Computed values

[RPBE//rev-vdW-DF2] the reaction SiH4* → SiH3* + H* on Mo(110) precovered with 7.1 F per nm², 1.12 nm² cell (remark: the layer rearranges into a higher form than its reference, and a lower one may exist; the clean surface's value is doubtful): energy of the transition state less that on the clean surface, both relative to the gas = 1.07 eV
[rev-vdW-DF2] N₂O* → NO* + N* on ethylbenzene-precovered Ru(0001) (1.3 molecules/nm²), 1.59 nm² cell, PhEt: ethylbenzene (remark: this method missed its lab check on clean surfaces' barriers; the clean surface's value is doubtful; the clean surface's cell may differ in width): energy of the transition state less that on the clean surface, both relative to the gas = -0.15 eV